DFT results

At the DFT-r2SCAN level, argon segregated at the Cu(111)∥Ru(0001) coincidence interface (ground-state site, 1 solute atom / 0.72 nm², 13:12 surface-cell match, in-plane rotation 16.1°, strain in Ru -2.7% and -2.7%) (remark: an idealized interface, with no sites tried inside the Ru) shows a shortest Ar-Ru distance from the solute of 2.42 Å, a shortest Ar-Cu distance from the solute of 2.66 Å, a Bader charge of the Ar solute of -0.14 e and a Voronoi volume of the Ar solute of 14.3 Å³.